Relaxed structures from a DFT study of one Fe atom on free-standing monolayer 1H-WSe2 with O in place of one Se of the upper face

They can include metastable forms and reference structures, such as a clean host or a free molecule. Learned potentials proposed many of the starting structures, and made any amorphous part.

A slab (FeOSe53W27, net moment 2 μB), relaxed in r2SCAN+rVV10:
82
Lattice="14.8463 8.5715 0 -14.8463 8.5715 0 0 0 17" pbc="T T F"
Se -0.012 0.007 6.266
Se -1.679 2.853 6.434
Se 11.526 8.59 6.427
Se -1.657 14.281 6.427
Se 1.619 14.284 6.434
Se 1.645 2.838 6.466
Se 4.945 2.87 6.465
Se -6.627 5.723 6.483
Se -3.324 5.712 6.477
Se -0.021 5.71 6.468
Se 3.281 5.706 6.479
Se 6.579 5.721 6.478
Se 9.874 5.716 6.453
Se -11.58 8.599 6.466
Se -8.277 8.582 6.479
Se -4.971 8.573 6.483
Se -1.672 8.569 6.479
Se 1.63 8.565 6.483
Se 4.926 8.574 6.483
Se 8.228 8.58 6.471
Se -6.615 11.431 6.478
Se -3.314 11.429 6.471
Se -0.019 11.422 6.466
Se 3.272 11.431 6.477
Se 6.572 11.434 6.48
Se 9.869 11.438 6.466
Se 4.921 14.293 6.468
W 13.251 9.479 8.036
W -0.025 15.329 8.037
W 1.522 0.894 8.075
W -3.314 3.79 8.126
W -0.031 3.786 8.117
W 3.301 3.787 8.128
W 6.584 3.816 8.144
W -8.285 6.675 8.144
W -4.97 6.666 8.147
W -1.67 6.658 8.139
W 1.625 6.652 8.143
W 4.927 6.667 8.146
W 8.24 6.675 8.134
W 11.545 6.681 8.093
W -6.621 9.528 8.146
W -3.317 9.529 8.144
W -0.022 9.525 8.142
W 3.275 9.528 8.147
W 6.581 9.528 8.144
W 9.895 9.531 8.123
W -9.93 9.559 8.129
W -4.959 12.392 8.134
W -1.658 12.398 8.123
W 1.612 12.4 8.127
W 4.917 12.39 8.14
W 8.225 12.385 8.143
W 3.25 15.246 8.118
O 14.781 8.549 9.125
Se -1.639 2.769 9.771
Se 1.585 2.83 9.832
Se 4.934 2.864 9.82
Se -6.629 5.72 9.808
Se -3.314 5.692 9.802
Se -0.027 5.688 9.798
Se 3.275 5.693 9.805
Se 6.591 5.725 9.806
Se 9.909 5.736 9.785
Se -11.618 8.552 9.833
Se -8.292 8.584 9.805
Se -4.969 8.575 9.811
Se -1.67 8.567 9.807
Se 1.626 8.565 9.808
Se 4.929 8.575 9.811
Se 8.252 8.579 9.799
Se 11.611 8.578 9.753
Se -6.606 11.44 9.806
Se -0.023 11.445 9.799
Se 3.259 11.449 9.803
Se 6.571 11.436 9.807
Se 9.887 11.423 9.799
Se -3.304 11.451 9.799
Se 4.899 14.298 9.798
Se -1.625 14.36 9.753
Se 1.565 14.36 9.771
Fe 1.026 0.608 10.734

A slab (FeOSe53W27), relaxed in r2SCAN+rVV10:
82
Lattice="14.8463 8.5715 0 -14.8463 8.5715 0 0 0 17" pbc="T T F"
Se -0.004 17.019 6.526
Se -11.528 8.575 6.741
Se 11.52 8.575 6.742
Se -1.673 14.214 6.719
Se 1.665 14.214 6.719
Se -6.592 5.706 6.835
Se 6.585 5.706 6.835
Se -8.273 8.576 6.834
Se -4.965 8.556 6.836
Se 4.957 8.556 6.836
Se 8.266 8.576 6.833
Se -6.623 11.415 6.823
Se -3.32 11.393 6.8
Se -0.004 11.378 6.788
Se 3.312 11.393 6.8
Se 6.616 11.415 6.823
Se -4.973 14.264 6.78
Se 4.966 14.264 6.781
Se -4.917 2.866 6.858
Se 4.909 2.866 6.858
Se -3.286 5.694 6.89
Se -0.003 5.689 6.931
Se 3.279 5.694 6.89
Se -1.657 8.54 6.854
Se 1.65 8.54 6.854
Se -1.59 2.863 6.994
Se 1.583 2.863 6.994
W -13.354 9.309 8.336
W 13.347 9.31 8.337
W -0.004 15.218 8.317
W -1.65 12.359 8.438
W 1.642 12.359 8.438
W -3.29 15.225 8.404
W 3.283 15.225 8.404
W -8.268 6.655 8.479
W -4.964 6.669 8.516
W 4.957 6.669 8.516
W 8.261 6.655 8.479
W -9.944 9.521 8.496
W -6.617 9.518 8.496
W -3.315 9.52 8.496
W -0.004 9.521 8.499
W 3.308 9.521 8.496
W 6.609 9.518 8.496
W 9.936 9.521 8.496
W -8.254 12.373 8.503
W -4.952 12.375 8.466
W 4.945 12.375 8.466
W 8.247 12.373 8.503
W -3.316 3.809 8.572
W 3.309 3.81 8.572
W -1.652 6.679 8.563
W 1.645 6.679 8.563
W -0.003 3.895 8.737
O -0.004 16.934 9.443
Se -11.677 8.542 10.087
Se 11.67 8.541 10.087
Se -8.287 8.558 10.15
Se 8.279 8.558 10.15
Se -3.295 11.447 10.134
Se -0.004 11.449 10.128
Se 3.287 11.447 10.134
Se -4.908 14.29 10.116
Se -1.611 14.309 10.054
Se 1.604 14.309 10.054
Se 4.9 14.29 10.116
Fe -0.002 1.64 10.232
Se -6.63 5.711 10.164
Se -3.338 5.748 10.212
Se 3.331 5.749 10.212
Se 6.623 5.712 10.164
Se -4.971 8.582 10.17
Se -1.665 8.614 10.186
Se 1.658 8.615 10.186
Se 4.963 8.583 10.169
Se -9.876 11.4 10.189
Se -6.59 11.429 10.154
Se 6.583 11.429 10.153
Se 9.869 11.4 10.189
Se -0.004 5.84 10.296
Se -1.764 3.063 10.472
Se 1.757 3.065 10.474

A slab (FeOSe53W27), relaxed in r2SCAN+rVV10:
82
Lattice="14.8463 8.5715 0 -14.8463 8.5715 0 0 0 17" pbc="T T F"
Se -1.663 2.913 6.736
Se 1.661 2.913 6.736
Se -11.513 8.543 6.743
Se 11.511 8.543 6.743
Se -4.954 2.87 6.785
Se 4.952 2.87 6.785
Se -6.605 5.728 6.784
Se -3.308 5.734 6.788
Se -0.001 5.72 6.813
Se 3.306 5.734 6.788
Se 6.603 5.728 6.784
Se 9.914 5.723 6.81
Se -8.237 8.58 6.782
Se -4.947 8.586 6.792
Se -1.648 8.585 6.799
Se 1.646 8.585 6.799
Se 4.945 8.586 6.792
Se 8.235 8.58 6.782
Se -6.592 11.442 6.791
Se -3.293 11.444 6.807
Se -0.001 11.443 6.82
Se 3.291 11.444 6.807
Se 6.589 11.442 6.791
Se 4.93 14.295 6.81
Se -0.001 0.001 6.912
Se -1.602 14.313 6.873
Se 1.6 14.313 6.873
W -1.75 1.067 8.386
W 1.748 1.067 8.386
W -3.292 3.825 8.448
W 3.29 3.825 8.448
W -9.893 9.525 8.439
W 9.891 9.525 8.439
W -6.604 3.825 8.45
W -0.001 3.791 8.469
W 6.602 3.825 8.45
W -11.553 6.685 8.487
W -8.246 6.68 8.455
W -4.957 6.678 8.455
W -1.661 6.679 8.462
W 1.659 6.679 8.462
W 4.955 6.678 8.455
W 8.244 6.68 8.455
W 11.55 6.685 8.487
W -6.6 9.536 8.456
W -3.301 9.53 8.465
W -0.001 9.528 8.473
W 3.299 9.53 8.465
W 6.598 9.536 8.456
W -4.951 12.387 8.469
W -1.657 12.374 8.495
W 1.655 12.374 8.495
W 4.949 12.387 8.469
W -0.001 15.247 8.64
Fe -0.001 0.961 10.04
Se -4.955 2.864 10.104
Se 4.953 2.864 10.104
Se -9.886 5.727 10.132
Se -6.602 5.724 10.122
Se -3.312 5.725 10.121
Se -0.001 5.724 10.116
Se 3.309 5.725 10.121
Se 6.6 5.724 10.122
Se 9.884 5.727 10.132
Se -11.562 8.605 10.111
Se -8.252 8.585 10.119
Se -4.957 8.579 10.124
Se -1.655 8.574 10.134
Se 1.653 8.574 10.134
Se 4.955 8.579 10.124
Se 8.25 8.585 10.119
Se 11.56 8.605 10.111
Se -6.607 11.438 10.125
Se -3.318 11.42 10.143
Se 3.316 11.42 10.143
Se 6.605 11.438 10.125
Se -1.66 2.901 10.191
Se 1.658 2.901 10.192
Se -0.001 11.42 10.153
Se -1.705 14.244 10.187
Se 1.703 14.244 10.187
O -0.001 16.436 10.264

A slab (FeOSe53W27), relaxed in r2SCAN+rVV10:
82
Lattice="14.8463 8.5715 0 -14.8463 8.5715 0 0 0 17" pbc="T T F"
Se -14.78 8.535 6.521
Se 11.449 8.535 6.595
Se -1.647 14.253 6.641
Se -6.589 5.701 6.745
Se 6.574 5.707 6.738
Se -11.525 8.577 6.679
Se -8.261 8.569 6.736
Se -4.955 8.565 6.73
Se 4.951 8.557 6.744
Se 8.248 8.579 6.745
Se -6.625 11.416 6.717
Se -3.308 11.412 6.698
Se 0.008 11.402 6.697
Se 3.315 11.41 6.711
Se 6.617 11.417 6.736
Se 1.669 14.247 6.654
Se -4.989 14.254 6.681
Se 4.966 14.271 6.707
Se -4.906 2.877 6.786
Se 4.912 2.858 6.764
Se -3.282 5.699 6.807
Se -0.005 5.709 6.808
Se 3.28 5.691 6.785
Se -1.65 8.556 6.751
Se 1.655 8.555 6.754
Se 1.581 2.858 6.908
Se -1.633 2.833 6.954
W 13.204 9.224 8.246
W -1.644 12.38 8.342
W -3.318 15.22 8.31
W 3.297 15.237 8.348
W 0.023 15.254 8.259
W 8.248 6.649 8.382
W -8.253 6.658 8.393
W -4.963 6.686 8.417
W 4.945 6.664 8.424
W -13.172 9.375 8.409
W -9.923 9.503 8.409
W -6.607 9.525 8.393
W -3.307 9.536 8.392
W 0.001 9.535 8.399
W 3.309 9.53 8.403
W 6.597 9.519 8.408
W 9.93 9.508 8.404
W -8.253 12.371 8.404
W -4.956 12.37 8.364
W 1.653 12.376 8.358
W 4.951 12.373 8.383
W 8.248 12.369 8.42
W -3.326 3.841 8.522
W 3.305 3.804 8.464
W -1.637 6.699 8.467
W 1.649 6.682 8.453
W -0.021 3.946 8.626
O 0.039 16.953 9.389
Fe -0.296 1.66 9.809
Se 11.596 8.506 10.027
Se 3.291 11.449 10.05
Se -3.29 11.459 10.032
Se -0.003 11.46 10.034
Se -4.927 14.274 10.021
Se -1.615 14.324 9.964
Se 1.611 14.315 9.993
Se 4.928 14.279 10.038
Se -6.616 5.715 10.075
Se 3.315 5.726 10.116
Se 6.613 5.707 10.069
Se -3.342 5.804 10.122
Se -11.553 8.502 10.091
Se -8.254 8.561 10.061
Se -4.96 8.601 10.068
Se -1.659 8.635 10.085
Se 1.66 8.619 10.082
Se 4.952 8.577 10.079
Se 8.263 8.552 10.055
Se -9.873 11.405 10.09
Se -6.589 11.429 10.055
Se 6.584 11.424 10.071
Se 9.868 11.395 10.109
Se 1.732 2.823 10.215
Se 0.019 5.864 10.203
Se -1.754 3.26 10.479

A slab (FeOSe53W27), relaxed in r2SCAN+rVV10:
82
Lattice="14.8463 8.5715 0 -14.8463 8.5715 0 0 0 17" pbc="T T F"
Se -1.667 2.944 6.635
Se 11.457 8.532 6.635
Se 4.935 2.854 6.739
Se -6.604 5.722 6.703
Se -3.312 5.736 6.708
Se 0.003 5.708 6.73
Se 3.286 5.684 6.739
Se 6.586 5.703 6.729
Se 4.927 8.55 6.722
Se -11.553 8.572 6.721
Se -8.25 8.575 6.717
Se -4.948 8.59 6.722
Se -1.652 8.576 6.729
Se 1.638 8.563 6.73
Se 8.216 8.56 6.708
Se 14.778 8.603 6.742
Se -6.604 11.432 6.73
Se -3.286 11.444 6.739
Se -0.01 11.43 6.739
Se 3.289 11.416 6.717
Se 6.583 11.418 6.704
Se 9.873 11.435 6.685
Se -4.949 14.275 6.73
Se 1.64 14.279 6.721
Se 4.951 14.277 6.705
Se 1.644 2.796 6.755
Se -1.606 14.309 6.754
W -3.324 3.812 8.348
W 9.876 9.533 8.348
W 13.025 9.616 8.263
W -0.011 3.793 8.389
W 3.279 3.78 8.413
W 4.936 6.65 8.397
W -8.25 6.663 8.374
W -4.959 6.677 8.376
W -1.657 6.665 8.387
W 1.647 6.659 8.399
W 8.24 6.662 8.387
W 11.55 6.673 8.388
W -13.2 9.432 8.412
W -9.896 9.512 8.393
W -6.602 9.525 8.39
W -3.297 9.532 8.397
W -0.005 9.521 8.4
W 3.29 9.515 8.39
W 6.578 9.516 8.376
W -8.255 12.375 8.4
W -4.95 12.376 8.398
W -1.64 12.402 8.413
W 1.655 12.374 8.393
W 4.944 12.373 8.374
W 8.235 12.381 8.363
W 3.309 15.225 8.378
W 0.071 15.275 8.412
O 0.441 16.879 9.676
Se -6.604 5.709 10.037
Se -3.318 5.707 10.034
Se 8.238 8.58 10.034
Se 6.594 11.425 10.037
Se 9.881 11.431 10.024
Se 4.957 14.273 10.042
Se 1.607 2.776 10.063
Se -1.654 2.911 10.086
Se -0.005 5.708 10.051
Se 3.287 5.693 10.069
Se 6.595 5.712 10.062
Se -11.523 8.538 10.066
Se 11.493 8.538 10.085
Se -8.244 8.559 10.052
Se -4.952 8.572 10.054
Se -1.656 8.565 10.062
Se 1.645 8.566 10.063
Se 4.94 8.563 10.054
Se -9.903 11.412 10.067
Se -6.602 11.423 10.063
Se -3.294 11.439 10.068
Se 0.005 11.43 10.067
Se 3.305 11.42 10.053
Se -4.952 14.282 10.051
Se 1.684 14.27 10.065
Se -1.607 14.351 10.063
Fe -0.991 0.571 10.365

A slab (FeOSe53W27), relaxed in r2SCAN+rVV10:
82
Lattice="14.8463 8.5715 0 -14.8463 8.5715 0 0 0 17" pbc="T T F"
Se 14.77 8.536 6.521
Se -11.457 8.534 6.595
Se 1.639 14.253 6.641
Se -6.583 5.707 6.74
Se 6.58 5.701 6.746
Se 9.872 5.7 6.708
Se -8.257 8.579 6.747
Se -4.96 8.556 6.745
Se 4.946 8.565 6.731
Se 8.252 8.569 6.737
Se 11.516 8.578 6.68
Se -6.626 11.417 6.737
Se -3.323 11.41 6.713
Se -0.017 11.402 6.697
Se 3.3 11.411 6.698
Se 6.617 11.416 6.719
Se -1.678 14.247 6.654
Se 4.981 14.253 6.681
Se -4.921 2.859 6.765
Se 4.897 2.877 6.787
Se -3.29 5.691 6.786
Se -0.005 5.709 6.809
Se 3.273 5.699 6.808
Se -1.665 8.555 6.755
Se 1.641 8.556 6.752
Se -1.591 2.858 6.909
Se 1.624 2.833 6.955
W -13.212 9.224 8.245
W 11.54 6.666 8.349
W 1.635 12.379 8.343
W 3.309 15.22 8.31
W -0.032 15.254 8.259
W -8.257 6.649 8.383
W -4.955 6.664 8.425
W 4.954 6.686 8.418
W 8.245 6.658 8.394
W 13.163 9.376 8.41
W -9.94 9.508 8.405
W -6.605 9.519 8.409
W -3.318 9.53 8.404
W -0.01 9.536 8.4
W 3.298 9.536 8.393
W 6.598 9.525 8.394
W 9.913 9.504 8.41
W -8.256 12.368 8.421
W -4.96 12.373 8.384
W -1.661 12.376 8.358
W 4.948 12.371 8.365
W 8.244 12.372 8.405
W -3.315 3.804 8.464
W 3.318 3.84 8.523
W -1.659 6.682 8.454
W 1.628 6.698 8.467
W 0.012 3.946 8.627
O -0.046 16.954 9.388
Fe 0.288 1.66 9.806
Se -11.606 8.506 10.027
Se -0.006 11.46 10.034
Se 3.281 11.459 10.033
Se -4.936 14.279 10.039
Se -1.619 14.316 9.993
Se 1.606 14.324 9.963
Se 4.918 14.274 10.022
Se -6.622 5.708 10.07
Se -3.324 5.725 10.117
Se 6.608 5.715 10.075
Se 3.333 5.804 10.123
Se 11.544 8.502 10.092
Se -8.273 8.552 10.056
Se -4.961 8.577 10.08
Se -1.669 8.619 10.082
Se 1.65 8.635 10.086
Se 4.952 8.601 10.069
Se 8.245 8.561 10.062
Se -9.877 11.395 10.11
Se -6.593 11.424 10.072
Se -3.3 11.45 10.05
Se 6.58 11.429 10.056
Se 9.864 11.405 10.091
Se -1.741 2.822 10.215
Se -0.028 5.864 10.204
Se 1.745 3.259 10.479
